{"formula": "Cu2ZnGeTeS3", "sg": "Cm", "xc": "r²SCAN", "net magnetic moment [μB/atom]": 0.00}
{"formula": "Zr2NiP", "sg": "P21/m", "xc": "r²SCAN", "net magnetic moment [μB/atom]": 0.00}